According to r2SCAN+rVV10, MoCo4Pt (space group F-43m) (remark: doubtful: it includes the strain energy of another functional's geometry) has a formation enthalpy of -0.02 eV per atom.
At the HSE06 level, the potassium sodium telluride KNaTe (space group P4/nmm) shows a strong optical absorption onset E_onset at 10 μm⁻¹ of 3.917 eV, a reflectance (589 nm) of 13.09 %, an index of refraction n for 589 nm light of 2.134, an optical constant k at λ = 589 nm of 0.000, an index of refraction n for 193 nm light of 1.633 and an optical constant k at λ = 193 nm of 1.701.
At the OFR2 level, inverse Heusler Fe2CoSi shows a reflectance (589 nm) of 62.56 %, an index of refraction n for 589 nm light of 3.430, an optical constant k at λ = 589 nm of 4.126, an index of refraction n for 193 nm light of 2.050 and an optical constant k at λ = 193 nm of 1.998.
At the GW (G₀W₀@HSE06) level, antifluorite Mg2C shows a calculated energy band gap of 1.44 eV.